r²SCAN run on Zr2SeS2 (Fddd, #70) finished: density ρ = 5.03 g/cm3, energy above the convex hull of competing phases = 16 meV/atom, cohesive energy of the solid = 5.73 eV atom⁻¹, total density of states (TDOS) at EF = 0.44 per eV per atom
r²SCAN run on Ta3Al2C (P4132), (110) surface (remark: on (110), next to Al and Ta) finished: r²SCAN co-adsorption energy of adjacent H2 fragments = -1.76 eV
HSE06 run on La2I3Cl3 (Cm, #8) finished: calculated band gap = 3.2 eV
rev-vdW-DF2 run on InAsS3 (Cmc21, #36) finished: ΔHf = -0.4 eV atom⁻¹
r²SCAN run on La5Si3O13 (P63/m, #176) finished: elongation of the Wulff polyhedron = 1.47, particle flatness (Wulff model) = 1, dominant facet family's share of the equilibrium crystal shape (ECS) area = 67 %, area-weighted mean surface energy from the Wulff construction = 0.61 J m⁻², formation energy of a 5-nanometer particle = -3.425 eV atom⁻¹, ECS sphericity = 0.897
LDA run on Y2Mo3Si4 (P21/c, #14) finished: ΔHf = -0.8 eV atom⁻¹
r2SCAN+U run on Gd2Mo4O15 (P-1, #2) finished: O vacancy formation energy E_vac at the surface = 3.78 eV
r2SCAN+rVV10 run on Cd7P10 (Fdd2, #43) finished: magnetic moment = 0.0 μB/atom
derived from a search for surface states (r2SCAN+rVV10) run on CdZn2Te3 (Cc) (remark: may differ on a face or cut of like energy) finished: semi-local surface gap normalised to the bulk value, Eg,surf/Eg,bulk = 100 %
r²SCAN run on Co3N (P6322, #182), isolated Al impurity finished: dilute heat of solution of Al = -0.83 eV, solution enthalpy ΔH_sol of Al at the solid solubility limit = 2.43 eV, volume change per Al solute atom = 1.3 Å^3
r2SCAN+rVV10 run on Nb3Ge2 (P4/mbm, #127) finished: elastic shear modulus = 99 GPa, Young's modulus = 254 GPa
r²SCAN run on Sr2Sc2O5 (Pbam, #55) finished: volume = 14 Å³/atom